{"compound": "H3OBr", "space_group": "R3m", "system": "sheet, 3 layers", "method": "HSEsol", "calculated band gap Eg [eV]": 5.17}